Computed values

formula & symmetry & method & T$_c$ obtained by solving the anisotropic Eliashberg equations [K] \\
\hline
Ti2V3C5 & C2/m & anisotropic Eliashberg theory in PBEsol & 7.3 \\
Hf$_2$GaC & P6$_3$/mmc, #194 & anisotropic Eliashberg theory in PBEsol & 0.0 \\
NbCuSi & P4/nmm & anisotropic Eliashberg theory in PBEsol & 0.0 \\
KCo2P2 & I4/mmm & anisotropic Eliashberg theory in PBEsol & 0.0 \\